{"compound": "Ti at the Σ9 (114)[1-10] symmetric tilt grain boundary in bcc W", "system": "one solute atom per 0.85 nm²", "method": "DFT (r2SCAN)", "remark": "not checked against measurements", "solute segregation energy at the fracture surface, lowest-energy site of both surfaces, relative to a substitutional site in bulk W (negative means attraction to the surface) [eV]": -0.64}